First-principles data

Crystal  System  Theory  Remark  Result
the gas-phase reaction MoO2F2 + H2 → MoO2HF + HF  -  transition-state theory on ωB97M(2)//PBE0-D3(BJ)  not checked against measurements  log10 of the rate per molecule in s⁻¹ at a co-reactant partial pressure of 100 Pa and 200 °C -13.5; log10 of the rate per molecule in s⁻¹ at a co-reactant partial pressure of 100 Pa and 300 °C -10.4; log10 of the rate per molecule in s⁻¹ at a co-reactant partial pressure of 100 Pa and 400 °C -8.3
gas-phase reaction WF5 + NH3 → WF4(NH2) + HF  -  transition-state theory on PBE0-D3(BJ)//ωB97M-V  not checked against measurements; the reactants first form a complex; the barrier from the reactants' complex may be much higher  log10 of the rate per molecule in s⁻¹ at a co-reactant partial pressure of 100 Pa and 200 °C 3.1; log10 of the rate per molecule in s⁻¹ at a co-reactant partial pressure of 100 Pa and 300 °C 2.9; log10 of the rate per molecule in s⁻¹ at a co-reactant partial pressure of 100 Pa and 400 °C 2.8
gas-phase reaction Ga(NEtMe)3 + H2O → Ga(NEtMe)2(OH) + HNEtMe  -  transition-state theory on PBE0-D3(BJ)  not checked against measurements; the saddle lies below the separated products; the reactants first form a complex; the barrier from the reactants' complex may be much higher  log10 of the rate per molecule in s⁻¹ at a co-reactant partial pressure of 100 Pa and 200 °C 5.0; log10 of the rate per molecule in s⁻¹ at a co-reactant partial pressure of 100 Pa and 300 °C 4.4; log10 of the rate per molecule in s⁻¹ at a co-reactant partial pressure of 100 Pa and 400 °C 4.0
gas-phase reaction Al(OMe)3 + H2O → Al(OH)(OMe)2 + MeOH  -  transition-state theory on ωB97M(2)//PBE0-D3(BJ)  not checked against measurements; the saddle lies below the separated products; the reactants first form a complex; the barrier from the reactants' complex may be much higher  log10 of the rate per molecule in s⁻¹ at a co-reactant partial pressure of 100 Pa and 400 °C 6.8
the gas-phase reaction Mo(EtCp)(CO)2(NO) + H2 → MoH(CO)2(NO) + EtCpH  -  transition-state theory on ωB97M-V//PBE0-D3(BJ)  not checked against measurements; the saddle lies below the separated products; oxidative addition wasn't searched  log10 of the rate per molecule in s⁻¹ at a co-reactant partial pressure of 100 Pa and 200 °C -23.4; log10 of the rate per molecule in s⁻¹ at a co-reactant partial pressure of 100 Pa and 300 °C -18.6; log10 of the rate per molecule in s⁻¹ at a co-reactant partial pressure of 100 Pa and 400 °C -15.3
gas-phase reaction Ca(Me-amd)2 + H2O → Ca(OH)(Me-amd) + HMe-amd  Me-amd: N,N'-dimethylacetamidinato  transition-state theory on ωB97M(2)//PBE0-D3(BJ)  not checked against measurements; the saddle lies below the separated products; the reactants first form a complex; the barrier from the reactants' complex may be much higher  log10 of the rate per molecule in s⁻¹ at a co-reactant partial pressure of 100 Pa and 200 °C 4.8; log10 of the rate per molecule in s⁻¹ at a co-reactant partial pressure of 100 Pa and 300 °C 5.5; log10 of the rate per molecule in s⁻¹ at a co-reactant partial pressure of 100 Pa and 400 °C 6.1
gas-phase reaction HfCp(NMe2)3 + NH3 → Hf(NH2)(NMe2)3 + CpH  -  transition-state theory on CCSD(T)//PBE0-D3(BJ)  not checked against measurements; the barrier from the reactants' complex may be much higher  log10 of the rate per molecule in s⁻¹ at a co-reactant partial pressure of 100 Pa and 200 °C -12.1; log10 of the rate per molecule in s⁻¹ at a co-reactant partial pressure of 100 Pa and 300 °C -9.6; log10 of the rate per molecule in s⁻¹ at a co-reactant partial pressure of 100 Pa and 400 °C -7.8
the gas-phase reaction SiMe3(OEt) + NH3 → SiMe3(NH2) + EtOH  -  transition-state theory on ωB97M(2)//PBE0-D3(BJ)  not checked against measurements; the barrier from the reactants' complex may be much higher  log10 of the rate per molecule in s⁻¹ at a co-reactant partial pressure of 100 Pa and 200 °C -14.5; log10 of the rate per molecule in s⁻¹ at a co-reactant partial pressure of 100 Pa and 300 °C -11.6; log10 of the rate per molecule in s⁻¹ at a co-reactant partial pressure of 100 Pa and 400 °C -9.5
the gas-phase reaction TiCp2Cl2 + SiH4 → TiCp2HCl + SiH3Cl  -  transition-state theory on r²SCAN-D4//PBE0-D3(BJ)  not checked against measurements  log10 of the rate per molecule in s⁻¹ at a co-reactant partial pressure of 100 Pa and 200 °C -10.2; log10 of the rate per molecule in s⁻¹ at a co-reactant partial pressure of 100 Pa and 300 °C -8.0; log10 of the rate per molecule in s⁻¹ at a co-reactant partial pressure of 100 Pa and 400 °C -6.4
gas-phase reaction PH2(tBu) + H2O → PH(tBu)(OH) + H2  -  transition-state theory on CCSD(T)//PBE0-D3(BJ)  not checked against measurements; the barrier from the reactants' complex may be much higher  log10 of the rate per molecule in s⁻¹ at a co-reactant partial pressure of 100 Pa and 200 °C -27.4; log10 of the rate per molecule in s⁻¹ at a co-reactant partial pressure of 100 Pa and 300 °C -22.2; log10 of the rate per molecule in s⁻¹ at a co-reactant partial pressure of 100 Pa and 400 °C -18.6
gas-phase reaction InH3 + H2O → InH2(OH) + H2  -  transition-state theory on ωB97M(2)//PBE0-D3(BJ)  not checked against measurements; the barrier from the reactants' complex may be much higher  log10 of the rate per molecule in s⁻¹ at a co-reactant partial pressure of 100 Pa and 200 °C -2.0; log10 of the rate per molecule in s⁻¹ at a co-reactant partial pressure of 100 Pa and 300 °C -1.0; log10 of the rate per molecule in s⁻¹ at a co-reactant partial pressure of 100 Pa and 400 °C -0.3
gas-phase reaction Ti(OEt)4 + HF → TiF(OEt)3 + EtOH  -  transition-state theory on CCSD(T)//PBE0-D3(BJ)  not checked against measurements; the reactants first form a complex; the barrier from the reactants' complex may be much higher  log10 of the rate per molecule in s⁻¹ at a co-reactant partial pressure of 100 Pa and 200 °C 4.6; log10 of the rate per molecule in s⁻¹ at a co-reactant partial pressure of 100 Pa and 300 °C 4.1; log10 of the rate per molecule in s⁻¹ at a co-reactant partial pressure of 100 Pa and 400 °C 3.8
gas-phase reaction Te(iPr)2 + HF → Te(iPr)F + C3H8  -  transition-state theory on CCSD(T)//PBE0-D3(BJ)  not checked against measurements; the barrier from the reactants' complex may be much higher  log10 of the rate per molecule in s⁻¹ at a co-reactant partial pressure of 100 Pa and 200 °C -21.7; log10 of the rate per molecule in s⁻¹ at a co-reactant partial pressure of 100 Pa and 300 °C -17.3; log10 of the rate per molecule in s⁻¹ at a co-reactant partial pressure of 100 Pa and 400 °C -14.2
gas-phase reaction MoOCl4 + NH3 → MoOCl3(NH2) + HCl  -  transition-state theory on ωB97M(2)//ωB97M-V  not checked against measurements; the barrier from the reactants' complex may be much higher  log10 of the rate per molecule in s⁻¹ at a co-reactant partial pressure of 100 Pa and 200 °C -4.8; log10 of the rate per molecule in s⁻¹ at a co-reactant partial pressure of 100 Pa and 300 °C -3.6; log10 of the rate per molecule in s⁻¹ at a co-reactant partial pressure of 100 Pa and 400 °C -2.7
gas-phase reaction P(OMe)3 + H2O → P(OH)(OMe)2 + MeOH  -  transition-state theory on PBE0-D3(BJ)  not checked against measurements; the barrier from the reactants' complex may be much higher  log10 of the rate per molecule in s⁻¹ at a co-reactant partial pressure of 100 Pa and 200 °C -15.0; log10 of the rate per molecule in s⁻¹ at a co-reactant partial pressure of 100 Pa and 300 °C -12.0; log10 of the rate per molecule in s⁻¹ at a co-reactant partial pressure of 100 Pa and 400 °C -9.9
the gas-phase reaction SiHMe(OEt)2 + HF → SiMeF(OEt)2 + H2  -  transition-state theory on CCSD(T)//PBE0-D3(BJ)  not checked against measurements; the barrier from the reactants' complex may be much higher  log10 of the rate per molecule in s⁻¹ at a co-reactant partial pressure of 100 Pa and 200 °C -9.9; log10 of the rate per molecule in s⁻¹ at a co-reactant partial pressure of 100 Pa and 300 °C -7.7; log10 of the rate per molecule in s⁻¹ at a co-reactant partial pressure of 100 Pa and 400 °C -6.2
gas-phase reaction ScCp3 + H2O → ScCp2(OH) + CpH  -  transition-state theory on ωB97M-V//PBE0-D3(BJ)  not checked against measurements; the reactants first form a complex; the barrier from the reactants' complex may be much higher  log10 of the rate per molecule in s⁻¹ at a co-reactant partial pressure of 100 Pa and 200 °C 4.4; log10 of the rate per molecule in s⁻¹ at a co-reactant partial pressure of 100 Pa and 300 °C 4.2; log10 of the rate per molecule in s⁻¹ at a co-reactant partial pressure of 100 Pa and 400 °C 4.0
gas-phase reaction RuF5 + SiH4 → RuHF4 + SiH3F  -  transition-state theory on ωB97M-V//PBE0-D3(BJ)  not checked against measurements; the reactants first form a complex; oxidative addition wasn't searched  log10 of the rate per molecule in s⁻¹ at a co-reactant partial pressure of 100 Pa and 400 °C 6.3
gas-phase reaction BaCp2 + H2O → BaCp(OH) + CpH  -  transition-state theory on PBE0-D3(BJ)  not checked against measurements; the saddle lies below the separated products; the barrier from the reactants' complex may be much higher  log10 of the rate per molecule in s⁻¹ at a co-reactant partial pressure of 100 Pa and 200 °C 0.0; log10 of the rate per molecule in s⁻¹ at a co-reactant partial pressure of 100 Pa and 300 °C 0.5; log10 of the rate per molecule in s⁻¹ at a co-reactant partial pressure of 100 Pa and 400 °C 0.8
gas-phase reaction Ir(EtCp)(CO)2 + NH3 → Ir(NH2)(CO)2 + EtCpH  -  transition-state theory on ωB97M-V//PBE0-D3(BJ)  not checked against measurements; the saddle lies below the separated products; the barrier from the reactants' complex may be much higher  log10 of the rate per molecule in s⁻¹ at a co-reactant partial pressure of 100 Pa and 200 °C -12.5; log10 of the rate per molecule in s⁻¹ at a co-reactant partial pressure of 100 Pa and 300 °C -10.0; log10 of the rate per molecule in s⁻¹ at a co-reactant partial pressure of 100 Pa and 400 °C -8.2
gas-phase reaction La(Me-amd)3 + H2O → La(OH)(Me-amd)2 + HMe-amd  Me-amd: N,N'-dimethylacetamidinato  transition-state theory on ωB97M-V//PBE0-D3(BJ)  not checked against measurements; the saddle lies below the separated products; the reactants first form a complex; the barrier from the reactants' complex may be much higher; at the collision or kT/h limit  log10 of the rate per molecule in s⁻¹ at a co-reactant partial pressure of 100 Pa and 200 °C 7.0
gas-phase reaction AlBr3 + H2S → AlBr2(SH) + HBr  -  transition-state theory on PBE0-D3(BJ)//ωB97M-V  not checked against measurements; the saddle lies below the separated products; the barrier from the reactants' complex may be much higher  log10 of the rate per molecule in s⁻¹ at a co-reactant partial pressure of 100 Pa and 200 °C 2.7; log10 of the rate per molecule in s⁻¹ at a co-reactant partial pressure of 100 Pa and 300 °C 2.7; log10 of the rate per molecule in s⁻¹ at a co-reactant partial pressure of 100 Pa and 400 °C 2.8
gas-phase reaction MgCp2 + HF → MgCpF + CpH  -  transition-state theory on CCSD(T)//PBE0-D3(BJ)  not checked against measurements; the reactants first form a complex; the barrier from the reactants' complex may be much higher  log10 of the rate per molecule in s⁻¹ at a co-reactant partial pressure of 100 Pa and 200 °C 5.0; log10 of the rate per molecule in s⁻¹ at a co-reactant partial pressure of 100 Pa and 300 °C 4.7; log10 of the rate per molecule in s⁻¹ at a co-reactant partial pressure of 100 Pa and 400 °C 4.5
gas-phase reaction LaEt3 + NH3 → LaEt2(NH2) + C2H6  -  transition-state theory on CCSD(T)//PBE0-D3(BJ)  not checked against measurements; the reactants first form a complex; the barrier from the reactants' complex may be much higher  log10 of the rate per molecule in s⁻¹ at a co-reactant partial pressure of 100 Pa and 200 °C 6.0; log10 of the rate per molecule in s⁻¹ at a co-reactant partial pressure of 100 Pa and 300 °C 5.5; log10 of the rate per molecule in s⁻¹ at a co-reactant partial pressure of 100 Pa and 400 °C 5.2